Calculated properties

Compound & Space group & Case & Theory & net magnetization [μ_B/atom] \\
\hline
CaAgCrF$_{6}$ & No. 163 & - & PBE+U & 0.33 \\
CoNi$_{3}$O$_{4}$ & No. 65 & - & HSEsol & 1.12 \\
CoVRhO4 & Imma & - & PBE+U & 0.00 \\
Co$_{4}$BiB$_{3}$O$_{10}$ & No. 8 & - & PBE+U & 0.00 \\
MnFePdNi$_{9}$ & No. 38 & - & DFT (LDA) & 0.87 \\
Cd$_{4}$Mn$_{2}$Se$_{3}$Te$_{3}$ & No. 6 & biaxially strained by -2.4% in the (001) plane & hybrid DFT (HSE06) & 0.83 \\
VSe2 & P-3m1 & - & PBE+D3(BJ) & 0.00 \\
Ca$_{4}$Ni$_{6}$MoO$_{16}$ & No. 42 & - & PBE+U & 0.00 \\